DFT results

Mn9Zn3O16 (001) (P-4m2, No. 115) by r²SCAN+U => energy of adsorption of H2O at a metal or metalloid ion site -0.86 eV, energy of adsorption of NH3 at a metal or metalloid ion site -0.98 eV